Computed values

rhombohedral Mo₃Hf₂N₅ (R3̄m) by GGA-PBEsol → atomic volume 10.5 A^3/atom
monoclinic Ti₃ZrO₈ (Cm), +2.4% biaxial strain in the (100) plane by HSEsol → calculated energy band gap 4.22 eV
trigonal Mg₃HgS₃Se (P3m1) by GGA-PBE → crystal density 3.745 g/cm3, average nearest-neighbour interatomic distance 2.507 Å, lattice constant a 4.132 Å, lattice parameter c 13.46 Å, mean distance d_avg of the 4 nearest atoms from the Mg site 2.499 Å
HfZrTiS6 (R3) by PBE+D3(BJ) → atomic volume 20.5 A^3/atom
orthorhombic Al₂AsSb (C222), -3% uniaxial strain along [100] by GGA-PBEsol → E_strain 4.323 meV/atom, uniaxial stress (+ tensile, − compressive) -1.699 GPa
rhombohedral CuAuLi₄Sb₂ (R3m), +3% biaxial strain in the (0001) plane, other dimensions held by GGA-PBEsol → average nearest-neighbour interatomic distance 2.736 Å, shortest center-to-vertex distance in the Li coordination polyhedron 2.712 Å, distance from Li to its farthest first-shell neighbor 3.308 Å
orthorhombic NbTa₅N₆ (Pmm2) by PET-OMAD-S (machine-learned potential) → lowest zone-center optical phonon frequency (negative if imaginary) 116.3 cm-1
monoclinic GeSi₃O₈ (C2/m), +1% biaxial strain in the (100) plane by GGA-PBEsol → distance from O to its farthest first-shell neighbor 1.901 Å, ε⊥ (normal to the (100) plane) -0.941 %
tetragonal Al₅Mo₃ (P4/mmm) by EAM (force field) → atomic volume 17.2 A^3/atom
monoclinic Ta₂NiPb₃O₉ (Cm) by r²SCAN → largest on-site spin moment 1.700 μB
rhombohedral AlCu₂Ag (R3̄m), at 4.5 GPa by r²SCAN → density of states N(E) averaged over approximately EF ± 0.2 eV 0.247 states/eV per atom
hexagonal ScCl₃ (P6₃/m) by rSCAN (remark: doubtful: it includes the strain energy of another functional's geometry) → E_form -2.33 eV/atom [experimental value: ScCl3 (R-3): formation enthalpy -900.8 kJ/mol]
Ba3Fe2O6 (I4/mmm) by GGA-PBE → calculated energy band gap 0.00 eV
alarsite (AlAsO₄), on the lattice of AlPO4 by GGA-PBE (remark: doubtful) → hole eff. mass (directional harmonic avg.) 4.051 mₑ
hexagonal Pd₂Si (P6̄2m) by LDA → density of states N(E) averaged over approximately EF ± 0.2 eV 0.199 states/eV per atom
tetragonal ZrHfO₄ (P4̄m2), +1.6% biaxial strain in the (001) plane by LDA → calculated smallest direct gap 3.943 eV
orthorhombic W₂GeSi₃ (Amm2), -1.5% biaxial strain in the (001) plane by GGA-PBEsol → lattice constant a 4.500 Å, lattice parameter b 4.501 Å, lattice parameter c 7.960 Å, crystal density 10.80 g/cm3, average nearest-neighbour interatomic distance 2.594 Å, shortest center-to-vertex distance in the Si coordination polyhedron 2.581 Å
orthorhombic HCrO₂ (Pmn2₁) by r²SCAN (remark: not the ground state) → net magnetization 0.75 Bohr magnetons per atom
Ga4AlP5 (R3m), +4.5% shear strain between [11-20] and [1-100] by LAK → conduction-band effective mass 0.41 mₑ
cubic HfS₂ (Pa3̄) by HSE → calculated smallest direct gap 1.452 eV
L12 Ni3Mn (Pm-3m) by GGA-PBE → density of states N(E) averaged over approximately EF ± 0.2 eV 0.991 states/eV per atom, spin polarisation near the Fermi level 3.82 %, isotropic shear modulus μ (Hill approximation) 93.86 GPa, isotropic Young's modulus in the Voigt–Reuss–Hill (VRH) scheme 238.9 GPa, C11 248.9 GPa, C12 138.2 GPa
rhombohedral ZnPbSiS₄ (R3m), at 1.5 GPa by PBE+D3(BJ) → lattice constant a 3.513 Å, lattice parameter c 41.64 Å, crystal density 4.800 g/cm3, average nearest-neighbour interatomic distance 2.404 Å, shortest center-to-vertex distance in the Pb coordination polyhedron 2.618 Å, distance from Pb to its farthest first-shell neighbor 2.618 Å
Mo₂S₃Se, nanosheet by r²SCAN (remark: doubtful) → electron affinity χ 4.09 eV
cubic Se (Pm3̄m), +3.6% biaxial strain in the (001) plane by GGA-PBEsol (remark: doubtful) → Fermi velocity averaged over the Fermi surface 14.72 10⁵ m/s, E_strain 28.02 meV/atom